Computed values

At the DFT-LDA level, Sr5N2S2 [C2/m] shows a calculated energy band gap of 0.71 eV. At the r2SCAN meta-GGA level, a La substitutional on Nb (La<sub>Nb</sub>) in β-Nb<sub>2</sub>C (1 in every 18 substituted) shows an a of 5.497 Å, a unit cell dimension c of 4.997 Å, a mean dopant–neighbour distance over the 3 closest atoms of 2.476 Å and a relative change in volume per atom of 3.287 %.